First-principles data

bare InAs(110), surface In atom (bonded to 3 As, and to O of the adsorbate; 0.3 Å below the adsorbate-free surface's top heavy atom) beside the adsorbed product of the step MeOH → OMe* + H* (MeOH dissociates at a bond to H), coverage 0.64 per nm² | r²SCAN+rVV10 (remark: the product may have lower forms) | shortest In–As bond length: 2.61 Å | maximum In–As bond length: 2.75 Å | indium–oxygen bond distance to the adsorbate: 2.02 Å
amorphous Ta50N32O18 with one Ta atom replaced by Hf, mean value over the sites sampled | r2SCAN meta-GGA (remark: not checked against measurements; a learned potential made the glass) | substitutional energy with respect to bulk hafnium and bulk tantalum: -0.72 eV
Ir(111)-(2×2) with 0.25 ML of O in fcc sites, C atom (in C7H9; bonded to 2 H and 2 C) of the adsorbed product of the step Ru(EtCp)2 → Ru(EtCp)* + EtCp*, θ = 0.98 nm⁻² | PBEsol ΔSCF on r²SCAN+rVV10 geometries (remark: its lab check passed, but had no case like this; the product may have lower forms) | C 1s core-level binding energy (CLBE, Fermi-level reference, aligned to one measured peak): 284.63 eV
gaseous Al(OiPr)3, name: triisopropoxoaluminium | binary-encounter-Bethe (BEB) theory on Hartree-Fock orbitals with an ωB97M-V threshold (remark: this method missed its lab check) | maximum of the total ionization cross section σ_ion(E) for electron collisions: 30.3 Å²